* tetragonal YSe2 (space group #129): DFT-PBE D_calc 5.92 g/cm^3, signed distance to the hull of all other phases (positive above) 25 meV atom⁻¹, cohesive energy E_c 4.72 eV/atom, D(E_F) 0.15 per eV per atom
* orthorhombic AgRuF7 (space group #74): DFT-PBE magnetic moment 0.00 μB per atom
* monoclinic RbVP2S7 (space group #5): r²SCAN+rVV10 average volume per atom 23.8 Å3/atom
* orthorhombic Co4NiPt (space group #38): DFT-r2SCAN D_calc 11.74 g/cm^3, cohesive energy E_c 4.92 eV/atom, D(E_F) 0.552 per eV per atom
* cubic Na3SbSe4 (space group I-43m): DFT-r2SCAN D_calc 3.99 g/cm^3, signed distance to the hull of all other phases (positive above) -5 meV atom⁻¹, cohesive energy E_c 2.87 eV/atom
* triclinic AgAuBr4 (space group #2): HSEsol average volume per atom 30.6 Å3/atom
* monoclinic Cs3AsF6 (space group #12): DFT-HSE06 computed VBM–CBM gap 5.87 eV
* tetragonal La3Ni2Si2B12 (space group #139): DFT-r2SCAN rigidity modulus 107.6 GPa, modulus of elasticity 265 GPa
* hexagonal NaBeP (space group #187): LAK formation energy per atom -0.56 eV/atom
* tetragonal BaNiRuSb2 (space group #129): DFT-r2SCAN computed VBM–CBM gap 0.00 eV
* tetragonal BaPdCl4 (space group #131): DFT-HSE06 computed lowest direct bandgap 2.87 eV
* orthorhombic GdCoSn (space group #62): DFT-PBE largest atomic magnetic moment 6.97 Bohr magnetons, spontaneous magnetization 0.00 T, magnitude of the spin polarisation P at the Fermi energy 0.0 %, min(E_non-FM) − E_FM -2 meV per magnetic atom